{"formula": "Ru5Pt", "sg": "P-6m2", "case": "(11-20) surface, 5.4 Å film", "xc": "DFT (r2SCAN)", "density of states within about 0.2 eV of the Fermi level [states/eV per atom]": 1.342}
{"formula": "La₃GeS₂", "sg": "P3̄m1", "case": "(112̄0) slab, slab thickness = 10.6 Å", "xc": "r2SCAN+SOC", "density of states within about 0.2 eV of the Fermi level [states/eV per atom]": 0.365}